DFT results

a-InGaZnO4, Zn atom (bonded to 4 O; 3.67 Å from the defect) at an O vacancy holding one H (charge +1; as H on metal; the missing O was bonded to 2 In and 2 Zn; nearest metals Zn at 1.9 Å, In at 2.0 Å, In at 2.4 Å, Zn at 2.5 Å and Zn at 3.8 Å) | DFT-r2SCAN (remark: such values missed their lab check; a learned potential made the glass) | quadrupole coupling C_Q of ⁶⁷Zn: 30.5 MHz | field-gradient asymmetry η: 0.23
a-SiO2 (4.1 OH/nm²), reaction Ru(C6H6)(chd) → Ru(C6H6)* + chd (Ru(C6H6)(chd) = (benzene)(1,3-cyclohexadiene)ruthenium) at a full inhibitor layer of bis(dimethylamino)dimethylsilane (bound by SiMe2(NMe2)2 + H* → SiC4H12N* + C2H7N; 2.1 per nm²), less one molecule per cell,, 1.45 nm² cell | r²SCAN+rVV10 (remark: not checked against measurements; one patch of a glass that a learned potential made; other bonds change too; the reference layer relaxed to a lower form; the slab has a lower form) | reaction energy (from the separated reactants to the separated products): 1.52 eV
bare Ru(0001), RuO4 adsorbed on a full inhibitor layer of benzotriazole (bound by benzotriazole → C6H5N3*; 1.9 per nm²), 1.57 nm² cell | rev-vdW-DF2//r²SCAN+rVV10 (remark: not checked against measurements) | molecular adsorption energy (negative if bound): -3.28 eV
Zn-substituted Al3Sc(111) (one Al replaced in the terminating Al/Sc plane) | r²SCAN+rVV10 on rescaled rev-vdW-DF2 geometries (remark: the same calculation in rev-vdW-DF2 missed its lab check on pure metals) | substitution energy (Zn taken from solid Zn, Al returned to solid Al): 0.37 eV | segregation energy (from the like site 4.9 Å deep, negative if this site is favored): 0.20 eV
hafnium oxide (HfO2) [Pca21], point defect Y_Hf, net spin 1 μB at charge 0 and 0 μB at charge -1 | DFT-HSE06 (remark: the same atoms are lower as another defect; such energies were too low in their lab check) | vertical emission energy if radiative (electron capture at charge 0): 4.11 eV | vertical photoionization energy (hole release from charge 0): 1.98 eV
(2×1)-reconstructed Si(100) surface with each dimer atom capped by a single H, band of the Si-H stretch of SiH bonded to three Si (3 modes per cell) at the reacting site after the step Si-H* + SiCl4 → Si-SiCl3* + HCl, 1.2 nm² cell | rev-vdW-DF2 (remark: the product may have lower forms) | harmonic wavenumber (intensity-weighted mean): 2110 cm-1
the gas-phase ion-pair formation e⁻ + Si(SiH3)F → SiF⁺ + SiH3⁻ + e⁻ | CCSD(T)//ωB97X-D3(BJ) (remark: not checked against measurements) | thermochemical threshold energy at 0 K: 8.37 eV
gaseous AsMe2(NHMe), name: dimethyl(methylamino)arsine | binary-encounter-Bethe (BEB) theory on Hartree-Fock orbitals with an ωB97M-V threshold (remark: not checked against measurements) | total electron-impact ionization cross section at 70 eV: 15.0 Å² | total electron-impact ionization cross section at 100 eV: 14.4 Å² | total electron-impact ionization cross section at 200 eV: 11.2 Å² | total electron-impact ionization cross section at 500 eV: 6.49 Å² | total electron-impact ionization cross section at 1000 eV: 3.91 Å²